Simulation summary

| crystal | space group | system | functional | result |
|---|---|---|---|---|
| PdNi5 | P-62m | - | HSE12s | average DOS within approximately ±0.2 eV of the Fermi level 0.238 states/eV per atom; electron spin polarization in an energy window around EF -3.72 %; maximum atom-resolved spin moment 0.997 μ_B |
| Ni4Zn | R-3m | (10-11) facet, t_film = 6.5 Å | r2SCAN meta-GGA | average DOS within approximately ±0.2 eV of the Fermi level 0.916 states/eV per atom; electron spin polarization in an energy window around EF -59.78 %; maximum atom-resolved spin moment 0.921 μ_B |
| AgCrTe2 | R-3m | - | DFT (PBEsol) | average DOS within approximately ±0.2 eV of the Fermi level 0.184 states/eV per atom; ⟨vF⟩ 3.212 10⁵ m/s; electron spin polarization in an energy window around EF 56.71 %; G_VRH 10.59 GPa; Hill-averaged Young's modulus 29.61 GPa; c11 54.20 GPa |
| Y2Pt6Al | C2/m | (001) facet, t_film = 18.0 Å | r2SCAN+SOC | average DOS within approximately ±0.2 eV of the Fermi level 0.439 states/eV per atom |